First-principles data

r2SCAN run on copper cobalt tin sulfide (CuCo3Sn2S8) in No. 44, at a temperature of 300 K (remark: metallic, and in good metals electrons carry most of the heat; the lattice part leaves out scattering by electrons, so may be too high) finished: κ_lat (a axis) = 6.8 W m⁻¹ K⁻¹, κL,b = 7.0 W m⁻¹ K⁻¹, c-axis phonon thermal conductivity kph = 7.5 W m⁻¹ K⁻¹